compound & symmetry & method & rms displacement along one axis at 298 K (V) [Å] & rms displacement along one axis at 298 K (Ge) [Å] & rms displacement along one axis at 298 K (B) [Å] \\
\hline
hexagonal V$_5$Ge$_3$B & P6$_3$/mcm, no. 193 & DFT-r2SCAN & 0.059 & 0.060 & 0.076 \\